Compound; Case; Functional; Remark; Zinc-67 quadrupolar coupling C_Q [MHz]
low-density amorphous structure of InGaZnO₄ at 4.75 grams per cubic centimetre; "Zn atom (bonded to 3 O; 3.79 Å from the defect) at an O vacancy holding one H (charge -1; as H on metal; the missing O was bonded to 1 In, 1 Ga and 1 Zn; nearest metals In at 1.7 Å, Zn at 1.8 Å, Ga at 2.3 Å, In at 3.7 Å and In at 4.2 Å)"; HSE06 on r²SCAN geometries; "such values missed their lab check; a learned potential made the glass; metals trap two of the electrons, and in HSE06 such forms are almost never as stable as charge +1"; -54.9